First-principles data

| Compound | Symmetry | System | Theory | Remark | Defect formation energy at mid-gap [eV] |
|---|---|---|---|---|---|
| B4BaBi2O10 | P21/c | O_i, growth conditions most conducive to defect formation | r²SCAN with HSE06 band edges | - | 2.01 |
| moskvinite-(Y) (KNa2O15Si6Y) | - | Al_Si, 16j position, fractional coordinates 0.17, 0.15, 0.47, at the defect's most favourable allowed chemical potentials | r²SCAN with HSE06 band edges | - | 0.56 |
| 1T-titanium disulfide | - | Nb_Ti, growth conditions most conducive to defect formation | r²SCAN+rVV10 with HSE06 band edges | - | 0.29 |
| Cu2O2Sr | I41/amd | V_O, growth conditions most conducive to defect formation | r²SCAN with HSE06 band edges | further charges may be stable | 2.59 |
| pyrochlore scandium disilicate | Fd-3m | F_O, at (0.43, 0.12, 0.12), Wyckoff 48f, defect E_form minimized over allowed chemical potentials | r²SCAN with HSE06 band edges | further charges may be stable | -0.25 |
| B5Lu3O12 | Pmna | Cl_O, Wyckoff site 4h, x = 0, y = 0.24, z = 0.07, growth conditions giving the lowest defect formation energy | r²SCAN with HSE06 band edges | - | 2.46 |
| Lu2O6W | P212121 | H_i, growth conditions most conducive to defect formation | r²SCAN with HSE06 band edges | - | 0.01 |
| Ca5P8 | C2/m | C_P, most favourable growth environment for this defect, position 4i, (x, y, z) = (0.45, 0, 0.34) | r²SCAN with HSE06 band edges | further charges may be stable | 2.83 |
| Hf2Pd2AlSb | I-42d | Al vacancy, in the growth that favours it most | r²SCAN with HSE06 band edges | - | 3.41 |
| BeCN2 | I-42d | Mg_Be, chemical potential limit: equilibrium with host decomposition phases | r²SCAN with HSE06 band edges | further charges may be stable | 0.67 |
| F7PSn | P1 | Cu_i, growth conditions most conducive to defect formation | r²SCAN+rVV10 with HSE06 band edges | further charges may be stable | 1.89 |
| Ga8As7P | F-43m | interstitial As, in the growth that favours it most | r²SCAN with HSE06 band edges | - | 3.47 |
| Hf2RhIrAs2 | Pm | Se on As's site, site 1b at 0.12 0.5 0.88, in the growth that favours it most | r²SCAN with HSE06 band edges | - | 1.10 |
| strontium vanadate fluorapatite (Sr5V3O12F) | - | Vac_O, Wyckoff site 6h, x = 0.53, y = 0.13, z = 0.25, growth conditions giving the lowest defect formation energy | r²SCAN with HSE06 band edges | further charges may be stable | -0.87 |
| Mg3N4W | Pmn21 | V_N, 2a site (0, 0.14, 0.6), most favorable growth conditions for the defect | r²SCAN with HSE06 band edges | further charges may be stable | 1.88 |
| CdInSbTe | R3m | Sb_Te, growth conditions most conducive to defect formation | r²SCAN+rVV10 with HSE06 band edges | - | 0.25 |